Computed values

- Cu4AgSn (space group F-43m): r²SCAN Im ε<sub>inter</sub> at ħω = 3 eV 11, Im ε<sub>inter</sub> at ħω = 5 eV 5.3
- tetragonal Ba<sub>2</sub>LaPt<sub>4</sub>Sn<sub>3</sub> (space group #115): r²SCAN DOS at the Fermi level 0.49 per eV per atom
- orthorhombic MgZn<sub>2</sub>Br<sub>6</sub>·6H<sub>2</sub>O (space group #71): r2SCAN+rVV10 elastic stiffness C44 1.6 GPa, elastic stiffness C55 2.9 GPa, elastic stiffness C66 0.9 GPa
- orthorhombic CoNi<sub>2</sub> (space group #63): r²SCAN abs. cross section per particle volume (small sphere in water, 400–700 nm) 12 μm²/μm³, abs. cross section per particle volume (small sphere in water, 700–1350 nm) 3.6 μm²/μm³